DFT results

bare Ru(0001), reaction Ru(EtCp)2 → C14H17Ru* + H* (by C-H scission; Ru(EtCp)2 = bis(ethylcyclopentadienyl)ruthenium) at a full inhibitor layer of 1,2,4-triazole (bound by triazole → C2H3N3*; 3.8 per nm²), less one molecule per cell,, 1.57 nm² cell | rev-vdW-DF2//r2SCAN+rVV10 (remark: not checked against measurements) | energy of the transition state with respect to the separated reactants -0.23 eV | energy barrier with respect to the adsorbed state 0.65 eV | transition-state destabilization by the inhibitor (positive if raised), inhibited minus uninhibited surface at their respective best sites 1.60 eV | final-state energy with products adsorbed, relative to reactants at infinite separation -0.96 eV
NiI2* → NiI* + I* on the Si-terminated NiSi2(111) surface | optB88-vdW//rev-vdW-DF2 (remark: this method puts whole depositions too far uphill) | energy of reaction with all species adsorbed separately -0.36 eV